First-principles data

An H atom (neighbours Zn at 1.69 Å (which has 3 O), Zn at 1.87 Å (4 O), In at 2.18 Å (5 O); nearest O at 2.42 and 2.58 Å) at interstitial H (charge -1; as H on metal; nearest metals Zn at 1.7 Å, Zn at 1.9 Å, In at 2.2 Å, Ga at 2.7 Å and Ga at 3.1 Å) in amorphous InGaZnO4 (cooled at 3 K/ps) was studied in r²SCAN (remark: such values missed their lab check, which had only other elements; a learned potential made the glass; usually not the lowest form at this charge; includes a lasting rearrangement of the glass), where its electric quadrupole coupling constant C_Q of the ²H nucleus equals 0.041 MHz and its asymmetry parameter η of the electric field gradient tensor equals 0.73.